Simulation summary

a-HfO2 (6.7 OH/nm²), reaction O-[C6H12BO2]* + Hf(NMe2)4 → O-Hf(NMe2)3* + [C6H12BO2]NMe2 (Hf(NMe2)4 = tetrakis(dimethylamido)hafnium) at a full inhibitor layer of pinacolborane (bound by HBpin + H* → BC6H12O2* + H2; 3.3 per nm²), less one molecule per cell,, 1.19 nm² cell, gas at 10 Pa by transition-state theory on optB88-vdW//r²SCAN+rVV10 (remark: not checked against measurements; from a constrained structure, not a true saddle; one patch of a glass that a learned potential made; the true top may be higher; with estimated vibrations) => Arrhenius activation energy of the reaction from the adsorbed state (250 °C) 1.63 eV, log10 of the rate constant of the reaction from the adsorbed state in s⁻¹ (250 °C) -8.2, log10 of the reverse rate constant in s⁻¹ (250 °C) 9.3, log10 of the reaction probability per collision (250 °C) -15.9